Within r2SCAN-D4//ωB97X-D3(BJ), the gas-phase dissociation RuCpCl(CO)2 → RuCpCl(CO) + CO (remark: not checked against measurements) is found to have a dissociation energy at 0 K of 1.78 eV. Within HSE06 on r2SCAN geometries, an In atom (neighbours O at 2.05, 2.07, 2.07 and 2.10 Å; nearest metal Ga at 2.98 Å; 2.12 Å from the defect) at an O vacancy (charge +2; the missing O was bonded to 4 In; nearest metals In at 2.1 Å, In at 2.2 Å, In at 2.6 Å, In at 2.9 Å and In at 3.5 Å) in amorphous In-Ga-Zn-O (In:Ga:Zn = 2:1:1) (remark: such values missed their lab check, which had only other elements; a learned potential made the glass) is found to have a C_Q(¹¹⁵In) of 265 MHz and a η (EFG) of 0.39.